DFT results

crystal & method & result \\
\hline
zinc-blende BeTe (110)/tetragonal BaTiO3 (110) junction & r²SCAN+rVV10 with HSE06 band edges & Ev(BeTe) - Ev(BaTiO3) 3.39 eV; Ec(BeTe) - Ec(BaTiO3) 2.49 eV \\
Fm-3m RbCl(100) on Pm-3m CsPbF3(100) & r²SCAN+rVV10 with HSE06 band edges & Ev(RbCl) - Ev(CsPbF3) -2.27 eV; Ec(RbCl) - Ec(CsPbF3) 1.26 eV \\
Pm-3m RbHgF3(110) on P-3m1 MgAl2C2(10-11) & r²SCAN+rVV10 with HSE06 band edges & Ev(RbHgF3) - Ev(MgAl2C2) -1.97 eV; Ec(RbHgF3) - Ec(MgAl2C2) -2.27 eV \\
tetragonal BiOBr (001)/tetragonal ZrO2 (001) junction & r²SCAN+rVV10 with HSE06 band edges & Ev(BiOBr) - Ev(ZrO2) 0.936 eV; Ec(BiOBr) - Ec(ZrO2) -1.96 eV \\
trigonal SnS2 (0001)/InSe (0001) [P6_3/mmc] junction, fit 2 & r²SCAN+rVV10 with HSE06 band edges & Ev(SnS2) - Ev(InSe) -1.52 eV; Ec(SnS2) - Ec(InSe) -0.363 eV \\
orthorhombic BiVO4 (010)/trigonal SiO2 (10-10) junction & r²SCAN+rVV10 with HSE06 band edges & Ev(BiVO4) - Ev(SiO2) 1.03 eV; Ec(BiVO4) - Ec(SiO2) -3.28 eV \\
cubic NaCl (100)/tetragonal AgGaS2 (110) junction, fit 2 & r²SCAN+rVV10 with HSE06 band edges & Ev(NaCl) - Ev(AgGaS2) -2.18 eV; Ec(NaCl) - Ec(AgGaS2) 2.24 eV \\
trigonal HfS2 (0001)/tetragonal AgAlS2 (101) junction, fit 2 & r²SCAN+rVV10 with HSE06 band edges & Ev(HfS2) - Ev(AgAlS2) -0.793 eV; Ec(HfS2) - Ec(AgAlS2) -2.14 eV \\
P21/m PbTi3O7(100) on I41/amd TiO2(101) & r²SCAN+rVV10 with HSE06 band edges & Ev(PbTi3O7) - Ev(TiO2) 1.69 eV; Ec(PbTi3O7) - Ec(TiO2) 1.39 eV \\
orthorhombic MgGeN2 (010)/orthorhombic ZnSiN2 (010) junction & r²SCAN+rVV10 with HSE06 band edges & Ev(MgGeN2) - Ev(ZnSiN2) -0.121 eV; Ec(MgGeN2) - Ec(ZnSiN2) -0.834 eV \\
monoclinic HgCdO2 (100)/cubic Si (111) junction & r²SCAN+rVV10 with HSE06 band edges & Ev(HgCdO2) - Ev(Si) -0.829 eV; Ec(HgCdO2) - Ec(Si) -0.0945 eV \\
orthorhombic perovskite NaMgF3 (001)/hexagonal CaP (10-10) junction & r²SCAN+rVV10 with HSE06 band edges & Ev(NaMgF3) - Ev(CaP) -6.46 eV; Ec(NaMgF3) - Ec(CaP) 2.12 eV \\
cuprite Cu2O (110)/cubic BaSnO3 (110) junction & r²SCAN+rVV10 with HSE06 band edges & Ev(Cu2O) - Ev(BaSnO3) 2.19 eV; Ec(Cu2O) - Ec(BaSnO3) 1.55 eV \\
orthorhombic AlGaN2 (010) [wurtzite (10-10)]/tetragonal SnO2 (110) junction & r²SCAN+rVV10 with HSE06 band edges & Ev(AlGaN2) - Ev(SnO2) 1.26 eV; Ec(AlGaN2) - Ec(SnO2) 2.79 eV \\
trigonal MgCl2 (0001)/ε-GaSe (0001) junction & r²SCAN+rVV10 with HSE06 band edges & Ev(MgCl2) - Ev(GaSe) -3.57 eV; Ec(MgCl2) - Ec(GaSe) 1.65 eV \\
cubic CaS (100)/cubic ZrOS (100) junction & r²SCAN+rVV10 with HSE06 band edges & Ev(CaS) - Ev(ZrOS) -0.00211 eV; Ec(CaS) - Ec(ZrOS) -0.0888 eV \\
Fm-3m MgO(100) on P-4m2 AlInAs2(100) [zincblende (110)], fit 2 & r²SCAN+rVV10 with HSE06 band edges & Ev(MgO) - Ev(AlInAs2) -2.62 eV; Ec(MgO) - Ec(AlInAs2) 2.67 eV \\
tetragonal TeO2 (100)/monoclinic In6S7 (001) junction & r²SCAN+rVV10 with HSE06 band edges & Ev(TeO2) - Ev(In6S7) -2.10 eV; Ec(TeO2) - Ec(In6S7) 1.32 eV \\
cubic CuI (110)/chalcopyrite CuBS2 (110) junction & r²SCAN+rVV10 with HSE06 band edges & Ev(CuI) - Ev(CuBS2) 1.12 eV; Ec(CuI) - Ec(CuBS2) 0.943 eV \\
cubic HfO2 (111)/orthorhombic CaSc2O4 (100) junction & r²SCAN+rVV10 with HSE06 band edges & Ev(HfO2) - Ev(CaSc2O4) -0.721 eV; Ec(HfO2) - Ec(CaSc2O4) -0.485 eV \\
trigonal SnS2 (0001)/α-SeO2 (100) junction & r²SCAN+rVV10 with HSE06 band edges & Ev(SnS2) - Ev(SeO2) 1.92 eV; Ec(SnS2) - Ec(SeO2) -0.817 eV \\
F-43m SiGe(110) on Pnma Sr2Sn(100) & r²SCAN+rVV10 with HSE06 band edges & Ev(SiGe) - Ev(Sr2Sn) 0.0413 eV; Ec(SiGe) - Ec(Sr2Sn) 0.522 eV \\
cubic KCl (110)/orthorhombic Zn2SnO4 (010) [spinel (110)] junction, fit 3 & r²SCAN+rVV10 with HSE06 band edges & Ev(KCl) - Ev(Zn2SnO4) -1.42 eV; Ec(KCl) - Ec(Zn2SnO4) 2.36 eV \\
orthorhombic CaSO4 (010)/ferroelectric orthorhombic HfO2 (100) junction & r²SCAN+rVV10 with HSE06 band edges & Ev(CaSO4) - Ev(HfO2) -0.304 eV; Ec(CaSO4) - Ec(HfO2) 1.87 eV \\